First-principles data

tetragonal LaCrRh6 in No. 123; DFT-PBEsol; bulk modulus: 199 GPa
rhombohedral KSc2NbO6 in No. 146; DD-PBE0; theoretical band gap: 5.48 eV
trigonal TiVSTe3 in No. 156; rVV10; density of states within about 0.2 eV of the Fermi level: 0.655 states/eV per atom; spin polarisation near the Fermi level: 50.61 %; largest spin moment on one atom: 1.322 μB
orthorhombic Cs2PtBi2 in No. 63, on the lattice of Cs2PtSb2; TASK; theoretical band gap: 1.08 eV
rhombohedral V4C3O in No. 166; MACE-MPA-0 (machine-learned potential); bulk modulus: 255 GPa
rhombohedral TaCo3 in No. 166; DFT-PBEsol; formation energy: -0.28 eV/atom
rhombohedral Ru3Co2Ni5 in No. 166; MACE-MPA-0 (machine-learned potential) (remark: without LO-TO splitting); highest zone-center phonon frequency: 242 cm-1
CsCrAs2S7 in C2; DFT-PBEsol (remark: not the ground state); volume: 26.8 Å³/atom